Calculated properties

Task: estimate the r2SCAN+rVV10 result for amorphous Si63Ba37 oxynitride with 51% N (remark: a learned potential made the glass; this method failed its lab check; its conductivities tend to be low).
Answer: Allen–Feldman thermal conductivity κ$_{AF}$ at T = 100 K 0.291 W/m-K, Allen–Feldman thermal conductivity κ$_{AF}$ at T = 150 K 0.392 W/m-K, Allen–Feldman thermal conductivity κ$_{AF}$ at T = 200 K 0.466 W/m-K, Allen–Feldman thermal conductivity κ$_{AF}$ at T = 250 K 0.520 W/m-K, Allen–Feldman thermal conductivity κ$_{AF}$ at T = 400 K 0.616 W/m-K and Allen–Feldman thermal conductivity κ$_{AF}$ at T = 500 K 0.650 W/m-K

Task: estimate the r2SCAN+rVV10 result for amorphous In73Zn27 oxide (remark: a learned potential made the glass; this method failed its lab check; its conductivities tend to be low).
Answer: Allen–Feldman thermal conductivity κ$_{AF}$ at T = 600 K 0.879 W/m-K

Q: What does r2SCAN+rVV10 give for glassy B$_{0.69}$N$_{0.1}$H$_{0.21}$ (density 1.824 g/cm³) (remark: a learned potential made the glass; the alloy has partly unmixed; this method failed its lab check; its conductivities tend to be low)?
A: The Allen–Feldman thermal conductivity κ$_{AF}$ at T = 600 K is 1.24 W/m-K.

Q: What does r2SCAN+rVV10 give for glassy B$_{0.11}$C$_{0.49}$H$_{0.4}$ (density 1.410 g/cm³) (remark: a learned potential made the glass; this method failed its lab check; its conductivities tend to be low)?
A: The Allen–Feldman thermal conductivity κ$_{AF}$ at T = 100 K is 0.286 W/m-K, the Allen–Feldman thermal conductivity κ$_{AF}$ at T = 150 K is 0.416 W/m-K, the Allen–Feldman thermal conductivity κ$_{AF}$ at T = 200 K is 0.527 W/m-K, the Allen–Feldman thermal conductivity κ$_{AF}$ at T = 250 K is 0.619 W/m-K, the Allen–Feldman thermal conductivity κ$_{AF}$ at T = 400 K is 0.810 W/m-K and the Allen–Feldman thermal conductivity κ$_{AF}$ at T = 500 K is 0.887 W/m-K.

Task: estimate the r2SCAN+rVV10 result for amorphous Si at 2.378 g/cm³ (remark: a learned potential made the glass; this method failed its lab check; its conductivities tend to be low).
Answer: Allen–Feldman thermal conductivity κ$_{AF}$ at T = 600 K 0.998 W/m-K

Task: estimate the r2SCAN+rVV10 result for glassy C$_{60}$H$_{23}$Si$_{9}$O$_{8}$ (density 2.259 g/cm³) (remark: a learned potential made the glass; this method failed its lab check; its conductivities tend to be low).
Answer: Allen–Feldman thermal conductivity κ$_{AF}$ at T = 100 K 0.383 W/m-K, Allen–Feldman thermal conductivity κ$_{AF}$ at T = 150 K 0.616 W/m-K, Allen–Feldman thermal conductivity κ$_{AF}$ at T = 200 K 0.815 W/m-K, Allen–Feldman thermal conductivity κ$_{AF}$ at T = 250 K 0.980 W/m-K, Allen–Feldman thermal conductivity κ$_{AF}$ at T = 400 K 1.31 W/m-K and Allen–Feldman thermal conductivity κ$_{AF}$ at T = 500 K 1.43 W/m-K

Q: What does r2SCAN+rVV10 give for glassy Al$_{2}$O$_{3}$-La$_{2}$O$_{3}$-Sc$_{2}$O$_{3}$ (31 mol% La$_{2}$O$_{3}$ and 7 mol% Sc$_{2}$O$_{3}$, balance Al$_{2}$O$_{3}$) (remark: a learned potential made the glass; this method failed its lab check; its conductivities tend to be low)?
A: The Allen–Feldman thermal conductivity κ$_{AF}$ at T = 600 K is 1.07 W/m-K.

Q: What does r2SCAN+rVV10 give for glassy HfO$_{2}$-SiO$_{2}$-Bi$_{2}$O$_{3}$ (molar ratio 72.4:19.5:8.1) (remark: a learned potential made the glass; this method failed its lab check; its conductivities tend to be low)?
A: The Allen–Feldman thermal conductivity κ$_{AF}$ at T = 600 K is 0.781 W/m-K.

Task: estimate the r2SCAN+rVV10 result for glassy Nb$_{2}$O$_{5}$-La$_{2}$O$_{3}$ (molar ratio 62:38) (remark: a learned potential made the glass; this method failed its lab check; its conductivities tend to be low).
Answer: Allen–Feldman thermal conductivity κ$_{AF}$ at T = 100 K 0.376 W/m-K, Allen–Feldman thermal conductivity κ$_{AF}$ at T = 150 K 0.501 W/m-K, Allen–Feldman thermal conductivity κ$_{AF}$ at T = 200 K 0.590 W/m-K, Allen–Feldman thermal conductivity κ$_{AF}$ at T = 250 K 0.655 W/m-K, Allen–Feldman thermal conductivity κ$_{AF}$ at T = 400 K 0.762 W/m-K and Allen–Feldman thermal conductivity κ$_{AF}$ at T = 500 K 0.796 W/m-K

Q: What does r2SCAN+rVV10 give for glassy In$_{0.51}$Zn$_{0.49}$O$_{1.255}$ (remark: a learned potential made the glass; this method failed its lab check; its conductivities tend to be low)?
A: The Allen–Feldman thermal conductivity κ$_{AF}$ at T = 600 K is 0.847 W/m-K.

Task: estimate the r2SCAN+rVV10 result for amorphous Si60Al32Zr8 oxynitride with 51% N (remark: a learned potential made the glass; this method failed its lab check; its conductivities tend to be low).
Answer: Allen–Feldman thermal conductivity κ$_{AF}$ at T = 600 K 1.47 W/m-K

Task: estimate the r2SCAN+rVV10 result for glassy B$_{15}$C$_{11}$N$_{28}$Si$_{46}$ (density 2.865 g/cm³) (remark: a learned potential made the glass; this method failed its lab check; its conductivities tend to be low).
Answer: Allen–Feldman thermal conductivity κ$_{AF}$ at T = 100 K 0.480 W/m-K, Allen–Feldman thermal conductivity κ$_{AF}$ at T = 150 K 0.748 W/m-K, Allen–Feldman thermal conductivity κ$_{AF}$ at T = 200 K 0.939 W/m-K, Allen–Feldman thermal conductivity κ$_{AF}$ at T = 250 K 1.07 W/m-K, Allen–Feldman thermal conductivity κ$_{AF}$ at T = 400 K 1.28 W/m-K and Allen–Feldman thermal conductivity κ$_{AF}$ at T = 500 K 1.34 W/m-K

Q: What does r2SCAN+rVV10 give for glassy Ta$_{2}$O$_{5}$-Y$_{2}$O$_{3}$-ZrO$_{2}$ (molar ratio 46.2:24.8:29.1) (remark: a learned potential made the glass; this method failed its lab check; its conductivities tend to be low)?
A: The Allen–Feldman thermal conductivity κ$_{AF}$ at T = 100 K is 0.414 W/m-K, the Allen–Feldman thermal conductivity κ$_{AF}$ at T = 150 K is 0.566 W/m-K, the Allen–Feldman thermal conductivity κ$_{AF}$ at T = 200 K is 0.675 W/m-K, the Allen–Feldman thermal conductivity κ$_{AF}$ at T = 250 K is 0.754 W/m-K, the Allen–Feldman thermal conductivity κ$_{AF}$ at T = 400 K is 0.882 W/m-K and the Allen–Feldman thermal conductivity κ$_{AF}$ at T = 500 K is 0.922 W/m-K.

Q: What does r2SCAN+rVV10 give for amorphous Si81Mg19 oxynitride with 69% N (remark: a learned potential made the glass; this method failed its lab check; its conductivities tend to be low)?
A: The Allen–Feldman thermal conductivity κ$_{AF}$ at T = 100 K is 0.480 W/m-K, the Allen–Feldman thermal conductivity κ$_{AF}$ at T = 150 K is 0.763 W/m-K, the Allen–Feldman thermal conductivity κ$_{AF}$ at T = 200 K is 0.978 W/m-K, the Allen–Feldman thermal conductivity κ$_{AF}$ at T = 250 K is 1.14 W/m-K, the Allen–Feldman thermal conductivity κ$_{AF}$ at T = 400 K is 1.42 W/m-K and the Allen–Feldman thermal conductivity κ$_{AF}$ at T = 500 K is 1.52 W/m-K.

Task: estimate the r2SCAN+rVV10 result for glassy Te$_{73}$Ge$_{17}$As$_{10}$ (remark: a learned potential made the glass; this method failed its lab check; its conductivities tend to be low).
Answer: Allen–Feldman thermal conductivity κ$_{AF}$ at T = 600 K 0.124 W/m-K

Task: estimate the r2SCAN+rVV10 result for glassy Se$_{49}$Ga$_{30}$As$_{21}$ (remark: a learned potential made the glass; this method failed its lab check; its conductivities tend to be low).
Answer: Allen–Feldman thermal conductivity κ$_{AF}$ at T = 100 K 0.180 W/m-K, Allen–Feldman thermal conductivity κ$_{AF}$ at T = 150 K 0.198 W/m-K, Allen–Feldman thermal conductivity κ$_{AF}$ at T = 200 K 0.205 W/m-K, Allen–Feldman thermal conductivity κ$_{AF}$ at T = 250 K 0.209 W/m-K, Allen–Feldman thermal conductivity κ$_{AF}$ at T = 400 K 0.214 W/m-K and Allen–Feldman thermal conductivity κ$_{AF}$ at T = 500 K 0.215 W/m-K

Task: estimate the r2SCAN+rVV10 result for glassy ZnO-GeO$_{2}$-In$_{2}$O$_{3}$-SnO$_{2}$ (molar ratio 53.5:27.8:7:11.8) (remark: a learned potential made the glass; this method failed its lab check; its conductivities tend to be low).
Answer: Allen–Feldman thermal conductivity κ$_{AF}$ at T = 600 K 0.831 W/m-K

Q: What does r2SCAN+rVV10 give for amorphous Zr85Ta9Si6 oxide (remark: a learned potential made the glass; this method failed its lab check; its conductivities tend to be low)?
A: The Allen–Feldman thermal conductivity κ$_{AF}$ at T = 600 K is 1.16 W/m-K.

Q: What does r2SCAN+rVV10 give for glassy Al$_{2}$O$_{3}$-ZrO$_{2}$-SiO$_{2}$ (molar ratio 23.5:43.2:33.3) (remark: a learned potential made the glass; this method failed its lab check; its conductivities tend to be low)?
A: The Allen–Feldman thermal conductivity κ$_{AF}$ at T = 600 K is 1.14 W/m-K.

Task: estimate the r2SCAN+rVV10 result for amorphous Ge42Sb23Se35 (remark: a learned potential made the glass; this method failed its lab check; its conductivities tend to be low).
Answer: Allen–Feldman thermal conductivity κ$_{AF}$ at T = 600 K 0.187 W/m-K

Q: What does r2SCAN+rVV10 give for amorphous Hf46Zr36Al18 oxynitride with 13% N (remark: a learned potential made the glass; this method failed its lab check; its conductivities tend to be low)?
A: The Allen–Feldman thermal conductivity κ$_{AF}$ at T = 100 K is 0.399 W/m-K, the Allen–Feldman thermal conductivity κ$_{AF}$ at T = 150 K is 0.569 W/m-K, the Allen–Feldman thermal conductivity κ$_{AF}$ at T = 200 K is 0.698 W/m-K, the Allen–Feldman thermal conductivity κ$_{AF}$ at T = 250 K is 0.793 W/m-K, the Allen–Feldman thermal conductivity κ$_{AF}$ at T = 400 K is 0.949 W/m-K and the Allen–Feldman thermal conductivity κ$_{AF}$ at T = 500 K is 0.997 W/m-K.

Q: What does r2SCAN+rVV10 give for glassy HfO$_{2}$-SiO$_{2}$-Al$_{2}$O$_{3}$-Y$_{2}$O$_{3}$ (molar ratio 50.3:38:6.1:5.6) (remark: a learned potential made the glass; this method failed its lab check; its conductivities tend to be low)?
A: The Allen–Feldman thermal conductivity κ$_{AF}$ at T = 100 K is 0.351 W/m-K, the Allen–Feldman thermal conductivity κ$_{AF}$ at T = 150 K is 0.479 W/m-K, the Allen–Feldman thermal conductivity κ$_{AF}$ at T = 200 K is 0.573 W/m-K, the Allen–Feldman thermal conductivity κ$_{AF}$ at T = 250 K is 0.642 W/m-K, the Allen–Feldman thermal conductivity κ$_{AF}$ at T = 400 K is 0.762 W/m-K and the Allen–Feldman thermal conductivity κ$_{AF}$ at T = 500 K is 0.802 W/m-K.

Task: estimate the r2SCAN+rVV10 result for amorphous Sn44Zn30Si14In12 oxide (remark: a learned potential made the glass; this method failed its lab check; its conductivities tend to be low).
Answer: Allen–Feldman thermal conductivity κ$_{AF}$ at T = 100 K 0.418 W/m-K, Allen–Feldman thermal conductivity κ$_{AF}$ at T = 150 K 0.547 W/m-K, Allen–Feldman thermal conductivity κ$_{AF}$ at T = 200 K 0.634 W/m-K, Allen–Feldman thermal conductivity κ$_{AF}$ at T = 250 K 0.694 W/m-K, Allen–Feldman thermal conductivity κ$_{AF}$ at T = 400 K 0.786 W/m-K and Allen–Feldman thermal conductivity κ$_{AF}$ at T = 500 K 0.814 W/m-K

Q: What does r2SCAN+rVV10 give for glassy SiO$_{2}$-B$_{2}$O$_{3}$-Na$_{2}$O (molar ratio 66.7:16.7:16.7) (remark: a learned potential made the glass; the cells have voids; this method failed its lab check; its conductivities tend to be low)?
A: The Allen–Feldman thermal conductivity κ$_{AF}$ at T = 100 K is 0.367 W/m-K, the Allen–Feldman thermal conductivity κ$_{AF}$ at T = 150 K is 0.488 W/m-K, the Allen–Feldman thermal conductivity κ$_{AF}$ at T = 200 K is 0.572 W/m-K, the Allen–Feldman thermal conductivity κ$_{AF}$ at T = 250 K is 0.632 W/m-K, the Allen–Feldman thermal conductivity κ$_{AF}$ at T = 400 K is 0.743 W/m-K and the Allen–Feldman thermal conductivity κ$_{AF}$ at T = 500 K is 0.784 W/m-K.